Computed values

zinc-blende Si0.5Ge0.5 by PET-OMAD-S (machine-learned potential) → arithmetic mean of the Voigt and Reuss shear moduli 46.46 GPa, VRH Young's modulus 115.9 GPa, energy relative to the Imm2 phase 0.56 meV atom⁻¹
ordered HgTe0.75Se0.25 (space group P-43m, cubic) by DFT (PBE) (remark: doubtful) → arithmetic mean of the Voigt and Reuss shear moduli 10.48 GPa, VRH Young's modulus 28.65 GPa, elastic modulus C11 43.56 GPa, elastic modulus C12 31.89 GPa, elastic modulus C44 15.51 GPa, polycrystalline Poisson's ratio ν (Hill average) 0.366